First-principles data

According to DFT-HSE06, AsBaHMg [P4/nmm, tetragonal] has an atomic volume of 23.1 A^3/atom. At the HISS level, CN4Ta5 [P-6m2, hexagonal] shows a density of states within about 0.4 eV of the Fermi energy of 0.214 states/eV per atom.